DFT results

bixbyite indium sesquioxide, point defect Cl_O, 1×10²⁰ cm⁻³ of defects in the +1 charge state, neglecting phonon-carrier scattering by r²SCAN + T-matrix and Boltzmann transport (remark: this method missed its lab check on dopants that give free carriers) → lattice thermal conductivity κ_L at 300 K in the mass-only approximation for defect scattering 13.4 W/m·K
the reaction CH3CNHC* → CH3CNC* + H* on Rh(111) by optB88-vdW//rev-vdW-DF2 (remark: the same calculation in rev-vdW-DF2 missed its lab check) → activation barrier relative to the adsorbed reactant 1.42 eV